DFT results

* vacant O site with 2 neighboring Hf exchanged for 2 Al near the boundary between an amorphous HfO2 film and the underlying amorphous In2O3, 1.0 Å into the a-HfO2 from interface 1: TASK (remark: one site in one model; a metastable level in HSE06; involves a charge at which the stack's own anions bond to each other; the same calculation in HSE06 missed its lab check) thermodynamic transition level ε(+2/+1) relative to the valence band maximum of amorphous In2O3 0.49 eV